Simulation summary

trigonal ordered Cd0.5Zn0.5S [P3m1, #156] by DFT (PBE) (remark: without LO-TO splitting) => ω_max(Γ) 309 cm-1
trigonal ordered AlAs0.5Sb0.5 [P3m1, #156] by HSE06 hybrid DFT => calculated band-gap energy 1.01 eV